First-principles data

| Compound | Symmetry | System | Method | Enthalpy of formation [eV per atom] |
|---|---|---|---|---|
| rhombohedral PtTi₁₄As₇Te₁₄ | R3̄ | - | r2SCAN | -0.88 |
| Cu2SiF6 | I4/m | - | r2SCAN+U | -2.38 |
| CaN4 | I41/amd | - | r2SCAN+rVV10 | -0.38 |
| hexagonal ThCo | P6₃/mmc | - | r2SCAN+rVV10 | -0.13 |
| rhombohedral Li₂ScHfN₃ | R3m | - | r2SCAN | -1.58 |
| Ga2TiIr3O12 | Cmmm | - | r2SCAN | -1.57 |
| orthorhombic Zr₃Pd₄Ge₂Si₂ | Immm | - | r2SCAN | -0.89 |
| monoclinic AlSi₃N | Cc | - | r2SCAN | -0.11 |
| tetragonal Li₂CaC₃ | I4/mmm | - | r2SCAN | -0.19 |
| LiAlSi2N4 | Pc | - | HSE06 | -1.30 |
| V4Cd2C3 | R-3m | no spin | r2SCAN | -0.44 |
| trigonal Y₄ScN₄F₂ | P3̄m1 | - | r2SCAN+rVV10 | -2.58 |
| Sr2InN | Cmcm | - | r2SCAN | -0.65 |
| trigonal Al₇Si₄As₇ | P3m1 | - | r2SCAN | -0.45 |
| rhombohedral RbYTeSe | R3m | - | r2SCAN | -1.83 |
| tetragonal Pd₂Cu₃Hg₂ | I4mm | - | r2SCAN | -0.07 |